Simulation summary

Li1 O7 P2 W1 in #4 / r2SCAN+U / magnetisation: 0.25 T
Al12 Eu2 Mn5 in #166 / r2SCAN meta-GGA / magnetisation: 0.79 T / spin polarisation at Fermi level: -35 %